Crystal; Symmetry; Theory; Result
VCa5O6; C2/m, No. 12; r2SCAN meta-GGA; "largest atomic moment 2.26 μB; magnetisation 0.00 T; lead of parallel spins over the best other order -11 meV per magnetic atom"
Bi12O20As; I23, No. 197; r2SCAN meta-GGA; volume 16.4 Å³/atom
Al3YGe3; Cmc21, No. 36; r2SCAN meta-GGA; formation energy -0.35 eV/atom
K2BeF4 (potassium fluoroberyllate); Pnma, No. 62; r2SCAN meta-GGA; formation energy -3.32 eV/atom